DFT results

* trigonal YAuIn (space group P31m), V(Y)^0, supercell size: 27 atoms: GGA-PBEsol density of states within about 0.4 eV of the Fermi level 0.498 states/eV per atom
* triclinic Ir4Pt4Cu3Ni3 (space group P1): GGA-PBEsol density of states within about 0.4 eV of the Fermi level 1.251 states/eV per atom, energy of mixing from Ir2Pt2Cu3 and Ir2Pt2Ni3 in the C2/m structure 7.354 meV/atom
* 1T-VS2 (space group P-3m1), Ta substituting for V, 1 in 9: v2-sregTM density of states within about 0.4 eV of the Fermi level 0.549 states/eV per atom, spin polarisation near the Fermi level 53.12 %, net spin moment of the cell 8.411 μB, largest spin moment on one atom 1.080 μB
* tetragonal Zr2Pd9Ga (space group P4/mmm), Hf(Zr), 1 of 4 replaced: r²SCAN density of states within about 0.4 eV of the Fermi level 0.305 states/eV per atom
* A15 Ti3Ir (space group Pm-3n): HSE12s density of states within about 0.4 eV of the Fermi level 0.941 states/eV per atom
* Zr4V4RuNi3 (space group Amm2), neutral H interstitial, 36-atom cell: r²SCAN density of states within about 0.4 eV of the Fermi level 0.992 states/eV per atom
* tetragonal CaRuBN (space group P4/nmm): r²SCAN density of states within about 0.4 eV of the Fermi level 0.476 states/eV per atom
* hexagonal NbWIr6 (space group P-6m2): r²SCAN density of states within about 0.4 eV of the Fermi level 0.442 states/eV per atom
* tetragonal VRh6Al (space group P4/mmm): DFT-LDA density of states within about 0.4 eV of the Fermi level 0.852 states/eV per atom
* A15 Cr3Ge, Pd(Ge), dopant: Pd, 25%: GGA-PBEsol density of states within about 0.4 eV of the Fermi level 0.834 states/eV per atom
* Ta2NbW4 (space group Cm): HSE12s density of states within about 0.4 eV of the Fermi level 0.579 states/eV per atom
* tetragonal Ga2Mg5Bi (space group I4/mmm): r²SCAN (remark: doubtful) density of states within about 0.4 eV of the Fermi level 0.299 states/eV per atom, energy of mixing from GaBi3 and GaMg3 in the Pm-3m structure -45.19 meV/atom
* Ru3CuAl4 (space group Pmmm): HSE density of states within about 0.4 eV of the Fermi level 0.176 states/eV per atom
* Zr4FeNi (space group I422), Cu substituting for Fe, 1 in 4: r²SCAN density of states within about 0.4 eV of the Fermi level 1.113 states/eV per atom
* trigonal CuSnSb (space group P3m1): HSE density of states within about 0.4 eV of the Fermi level 0.357 states/eV per atom
* monoclinic In4HgTe3 (space group P2/c), Bi(Te) (site 2 of 3), 1 of 12 replaced: GGA-PBEsol density of states within about 0.4 eV of the Fermi level 0.380 states/eV per atom